Computed values

Cl$_2$ITl$_3$ (No. 187), (11$\bar{2}$0) surface, d$_{slab}$ = 6.9 Å / PBE0@PBE / ionization potential (IP) 6.37 eV